PBEsol on r2SCAN geometries predicts that vacancy-assisted potassium migration in Ni3Si (Pm-3m) (on Ni's site, paired with a vacancy of Ni) (remark: not checked against measurements; activation energies built on it missed their lab check) has a 3D migration barrier of 2.26 eV and an energy of the highest solute–vacancy exchange transition state above the lowest-energy solute–vacancy pair of 2.26 eV. r2SCAN gives an O atom (bonded to 3 In; 2.96 Å from the defect) at two interstitial H from a split H2 (charge 0; as one H on metal and a hydroxyl; the metals nearest to either H are In at 1.9 Å, In at 2.1 Å, In at 2.6 Å, In at 2.6 Å and In at 3.1 Å) in a-In2O3 (remark: not checked against measurements; a learned potential made the glass; includes a lasting rearrangement of the glass; with the core hole its sign may differ) an initial-state O 1s core-level shift (CLS) from the mean O binding energy in the defect-free film of -0.07 eV and an initial-state ΔBE(O 1s) vs. the same atom without the defect of -0.18 eV. r2SCAN+rVV10 predicts that initially bare Ir(100), after adsorbing 6.8 Cl per nm² (1.18 nm² cell) has a mean Bader charge before modification of surface Ir bonded to 1 Cl of the added atoms of -0.06 e, a mean net atomic charge (Bader) after modification, surface Ir with 1 added Cl neighbors of 0.14 e, an initial mean bond distance to back-bonded Ir neighbors, intact bonds, for surface Ir that takes up 1 added Cl of 2.673 Å and a mean d(Ir–Ir) of intact back bonds, post-modification, surface Ir with 1 added Cl of 2.685 Å. one-shot HSE06 on r2SCAN+rVV10 orbitals and geometries gives a slab model of the monoclinic HfO2 (001) surface (P21/c, free-standing, 6 cation layers) (2×1 cell, bare, doped with 1 Ta for Hf and 1 N for O per 53 Å² cell, dopants in the middle layers) (remark: not checked against measurements; the k-mesh can miss a band edge) an ionization potential (IP) at the face with the higher vacuum level of 8.11 eV, an IP (surface with the lower vacuum level) of 7.88 eV, an electron affinity (EA) at the higher-vacuum-level face of 3.15 eV, an electron affinity χ at the face with the lower vacuum level of 2.92 eV and a calculated energy gap (counting any surface states) of 5.0 eV. r2SCAN predicts that Pmc2₁ MgZnO2 with an Nb-for-Mg substitution level of 3.12% (6.6×10²⁰ cm⁻³) (ordered alloy, periodic array of neutral dopants, at the undoped r2SCAN lattice) (remark: not checked against measurements) has a shift of the Fermi level relative to the conduction band edge due to spin-orbit coupling (rigid-band undoped host, same electron count) of 0.000 eV. ωB97M-V//ωB97X-D3(BJ) gives gaseous TePhCl (name: chloro(phenyl)tellurium) (remark: not checked against measurements) a vertical IP of 8.20 eV, an IE_ad of 7.94 eV, a vertical electron affinity of 0.63 eV, an adiabatic electron affinity EA_ad of 1.67 eV and a vertical electron detachment energy of the anion of 2.74 eV. rev-vdW-DF2 predicts that the SiH3–Cl bond-breaking step SiH3Cl* → SiH3* + Cl* on Si-terminated t-MoSi2(112) with 2.4 (CH3)3CN nm⁻² preadsorbed (1.65 nm² cell) (remark: the barrier may be too low, as DFT didn't follow the whole path) has a Si–Cl distance in the transition state, breaking bond of 2.77 Å, a magnitude of the imaginary frequency at the transition state in the rigid-slab approximation of 177 1/cm, a net Bader charge of the adsorbate at the transition state of -0.64 e and a ZPE correction to the forward barrier of -0.09 eV. PBEsol on HSE06 geometries gives a carbon–carbon defect pair (C_Si–C_i) in 4H-SiC (4H polytype, charge -1, spin 1/2, on the quasi-cubic site of Si, about Cs symmetry, nucleus: Si with 4 C at 1.83 to 1.89 Å, 2.67 Å from the atom with the most spin, mean of 2 alike) (remark: the isotropic part lacks core polarization) an A_iso(²⁹Si) of -51.1 MHz and an anisotropic ²⁹Si hyperfine constant b (A∥ = a + 2b) of -3.76 MHz. optB88-vdW//rev-vdW-DF2 gives the decomposition of surface-bound HCOOH to surface-bound CHOH and O on Mo(321) with 7.2 coadsorbed Cl atoms per nm² (1.11 nm² cell) (remark: the same calculation in rev-vdW-DF2 missed its lab check on clean surfaces' barriers; the layer rearranges into a higher form than its reference, and a lower one may exist) an activation energy (Ea) relative to the adsorbed reactant state of 0.31 eV, an Ea of the reverse step, with the products adsorbed apart as the reference of 1.29 eV and a change in apparent activation energy relative to the clean surface, both measured from the gas phase of 0.67 eV. PBEsol on r2SCAN geometries predicts that an Co atom dissolved interstitially in amorphous Nb2O5 (mean over cells' lowest sites) (remark: not checked against measurements; a learned potential made the glass; this method may prefer other sites) has a charge-state transition level (3+/2+) referenced to the VBM of 1.60 eV. B3LYP-D4/C-PCM with no outer waters predicts that [Ba(NO3)(H2O)8]+ in aqueous media (capped square antiprismatic, singlet, ligand bound by 1 O; ligand, in any protonation state: nitrate) has a d(O–H) of the most positively charged hydrogen of 0.970 Å, a zero-point energy of 527.0 kJ/mol and a CN(Ba) of 9. HSE06 predicts that a sulfur–silicon defect pair (SO–SiHf) in monoclinic HfO2 (P2_1/c) (charge -1, spin 1/2, on the O site with 4 Hf at a mean 2.20 Å, about C1 symmetry, nucleus: O with 1 Si at 1.66 Å and 2 Hf at 2.10 to 2.19 Å, 1.66 Å from the atom with the most spin) (remark: this charge is never the stable one) has an atomic p spin population ρp (PAW sphere) of 0.018 electrons.